{"formula": "aqueous conversion of [B(C3H3O4)(OH)2(H2O)] (tetrahedral, singlet, ligand bound by 1 carboxyl O, protonated at carboxyl O) to [B(C3H2O4)(OH)] (trigonal planar, singlet, ligand bound by 2 carboxyl O)", "case": "balanced by liquid water; ligand, in any protonation state: malonate", "xc": "LC-ωPBE-D3(BJ)/SMD//B3LYP-D4 with no outer waters", "remark": "not checked against measurements", "ΔG⦵ at 25 °C [kJ/mol]": -11.8}
{"formula": "aqueous conversion of [Hf(C2H5NO2)(OH)2(H2O)3]²⁺ (distorted pentagonal bipyramidal, singlet, ligand bound by 2 carboxyl O, protonated at amine N) to [Hf(C2H5NO2)(OH)2(H2O)4]²⁺ (capped trigonal prismatic, singlet, ligand bound by 1 carboxyl O, protonated at amine N)", "case": "balanced by liquid water; ligand, in any protonation state: glycinate", "xc": "LC-ωPBE-D3(BJ)/SMD//B3LYP-D4 with no outer waters", "remark": "not checked against measurements", "ΔG⦵ at 25 °C [kJ/mol]": 18.5}
{"formula": "the aqueous conversion of [CrCl(H2O)4]⁺ (square pyramidal, quintet) to [CrCl(H2O)5]⁺ (octahedral, quintet)", "case": "balanced by liquid water", "xc": "PBE0-D3(BJ)/SMD//B3LYP-D4 with no outer waters", "remark": "not checked against measurements", "ΔG⦵ at 25 °C [kJ/mol]": 5.7}
{"formula": "aqueous conversion of [VCl2(OH)(H2O)3] (octahedral, triplet) to [VCl2(OH)(H2O)2] (trigonal bipyramidal, triplet)", "case": "atom balance closed with H2O(liq)", "xc": "r2SCAN-D4/SMD//B3LYP-D4 with no outer waters", "remark": "not checked against measurements", "ΔG⦵ at 25 °C [kJ/mol]": 11.0}